With DFT-r2SCAN, we obtain for V₂OF₅ (C2) a shortest bond length from F to its first coordination sphere of 1.928 Å and a distance from fluorine to the furthest atom in its first coordination sphere of 1.964 Å.

With r²SCAN+D3(BJ), we obtain for C₄H₁₂F₄O₂Se₂Sn₂ (P-1) (under an applied pressure of 4 GPa) (remark: doubtful: two programs disagree under rVV10) a shortest bond length from F to its first coordination sphere of 2.042 Å.